{"compound": "orthorhombic Nb6Mo5Pd", "space_group": "Immm", "method": "DFT-r2SCAN", "nearest neighbours (Nb–Mo) [Å]": 2.76, "nearest neighbours (Nb–Pd) [Å]": 2.82}
{"compound": "tetragonal Y2Ga9Sn", "space_group": "P4/mmm", "method": "DFT-r2SCAN", "nearest neighbours (Ga–Ga) [Å]": 2.97, "nearest neighbours (Y–Ga) [Å]": 2.99, "nearest neighbours (Ga–Sn) [Å]": 3.01}
{"compound": "PdSi", "space_group": "P4/nmm", "method": "DFT-r2SCAN", "nearest neighbours (Pd–Si) [Å]": 2.45}
{"compound": "YScAl2", "space_group": "Fm-3m", "method": "DFT-r2SCAN", "nearest neighbours (Sc–Al) [Å]": 3.02, "nearest neighbours (Y–Al) [Å]": 3.02}
{"compound": "orthorhombic Ho2Ni2Pb", "space_group": "Cmmm", "method": "DFT-r2SCAN", "nearest neighbours (Ni–Ni) [Å]": 2.41, "nearest neighbours (Ho–Ni) [Å]": 2.82, "nearest neighbours (Ni–Pb) [Å]": 2.83}
{"compound": "rhombohedral Hf4C2Te", "space_group": "R-3m", "method": "DFT-r2SCAN", "nearest neighbours (Hf–C) [Å]": 2.26, "nearest neighbours (Hf–Te) [Å]": 2.96}
{"compound": "hexagonal Pr3TiSb5", "space_group": "P6_3/mcm", "method": "r2SCAN+rVV10", "nearest neighbours (Ti–Sb) [Å]": 2.85, "nearest neighbours (Sb–Sb) [Å]": 3.12, "nearest neighbours (Pr–Sb) [Å]": 3.19}
{"compound": "tetragonal Ca4Ag3Au", "space_group": "P4/mmm", "method": "DFT-r2SCAN", "nearest neighbours (Ca–Au) [Å]": 3.13, "nearest neighbours (Ca–Ag) [Å]": 3.17}
{"compound": "orthorhombic BaMnO2Br", "space_group": "Cmcm", "method": "r2SCAN+U", "nearest neighbours (Mn–O) [Å]": 1.89, "nearest neighbours (Ba–O) [Å]": 2.70, "nearest neighbours (Mn–Br) [Å]": 3.20}
{"compound": "C9H9NO2S", "space_group": "P-1", "method": "r2SCAN+rVV10", "nearest neighbours (C–H) [Å]": 1.08, "nearest neighbours (C–N) [Å]": 1.15, "nearest neighbours (C–C) [Å]": 1.39, "nearest neighbours (O–S) [Å]": 1.45}
{"compound": "orthorhombic VRh3", "space_group": "Pmmn", "method": "DFT-r2SCAN", "nearest neighbours (Rh–Rh) [Å]": 2.63, "nearest neighbours (V–Rh) [Å]": 2.64}
{"compound": "orthorhombic Ta6NbRh", "space_group": "Amm2", "method": "DFT-r2SCAN", "nearest neighbours (Ta–Rh) [Å]": 2.79, "nearest neighbours (Ta–Nb) [Å]": 2.81, "nearest neighbours (Ta–Ta) [Å]": 2.83}
{"compound": "monoclinic thulium disilicate", "space_group": "C2/m", "method": "DFT-r2SCAN", "nearest neighbours (Si–O) [Å]": 1.62, "nearest neighbours (Tm–O) [Å]": 2.20}
{"compound": "monoclinic SrGaTcO5", "space_group": "C2/c", "method": "DFT-r2SCAN", "nearest neighbours (Ga–O) [Å]": 1.83, "nearest neighbours (Tc–O) [Å]": 1.88, "nearest neighbours (Sr–O) [Å]": 2.53}
{"compound": "Hf4C2PS", "space_group": "P-6m2", "method": "DFT-r2SCAN", "nearest neighbours (Hf–C) [Å]": 2.29, "nearest neighbours (Hf–P) [Å]": 2.63, "nearest neighbours (Hf–S) [Å]": 2.67}
{"compound": "tetragonal ScCoRh2B", "space_group": "P4/mmm", "method": "DFT-r2SCAN", "nearest neighbours (Co–B) [Å]": 1.95, "nearest neighbours (Rh–B) [Å]": 2.05, "nearest neighbours (Sc–Rh) [Å]": 2.82}
{"compound": "CuCoGaF6", "space_group": "P-31c", "method": "r2SCAN+U", "nearest neighbours (Ga–F) [Å]": 1.90, "nearest neighbours (Co–F) [Å]": 2.05, "nearest neighbours (Cu–F) [Å]": 2.24}
{"compound": "monoclinic NdTbBr5", "space_group": "P2_1/m", "method": "r2SCAN+rVV10", "nearest neighbours (Tb–Br) [Å]": 2.86, "nearest neighbours (Nd–Br) [Å]": 2.98}
{"compound": "orthorhombic AgNi2GaF8", "space_group": "Cmmm", "method": "r2SCAN+U", "nearest neighbours (Ga–F) [Å]": 1.87, "nearest neighbours (Ni–F) [Å]": 2.00, "nearest neighbours (Ag–F) [Å]": 2.24}
{"compound": "orthorhombic Ag3AuIn", "space_group": "Pnma", "method": "DFT-r2SCAN", "nearest neighbours (Au–In) [Å]": 2.87, "nearest neighbours (Ag–Ag) [Å]": 2.88}
{"compound": "Y5Pd4Pt", "space_group": "P4/mmm", "method": "DFT-r2SCAN", "nearest neighbours (Y–Pt) [Å]": 3.01, "nearest neighbours (Y–Pd) [Å]": 3.02}
{"compound": "hexagonal ThMgZn", "space_group": "P-62m", "method": "DFT-r2SCAN", "nearest neighbours (Mg–Zn) [Å]": 2.86, "nearest neighbours (Th–Zn) [Å]": 3.12}
{"compound": "triclinic NaAuH3", "space_group": "P-1", "method": "r2SCAN+rVV10", "nearest neighbours (H–H) [Å]": 0.78, "nearest neighbours (Au–H) [Å]": 1.64, "nearest neighbours (Na–H) [Å]": 2.22}
{"compound": "monoclinic Tl5PaS6", "space_group": "C2/m", "method": "r2SCAN+rVV10", "nearest neighbours (Pa–S) [Å]": 2.66, "nearest neighbours (Tl–S) [Å]": 2.87}